{"compound": "B5N3As2", "space_group": "Imm2", "system": "on the lattice of B5N3P2", "method": "r2SCAN meta-GGA", "remark": "doubtful", "refractive index at 589 nm": 2.650}